Simulation summary

Al2MoO6 in P42/mnm, Sm on Mo's site; r²SCAN with HSE06 band edges (remark: further charges may be stable); zero-phonon line (ZPL) for electron capture at q = -2: 1.11 eV; dFC (electron capture, initial charge state -2): 0.64 eV; average phonon energy for electron capture in charge state -2: 67 meV; lower limit of the Huang-Rhys parameter for electron capture at q = -2: 9.7; classical ΔEb for nonradiative electron capture at charge -2: 0.09 eV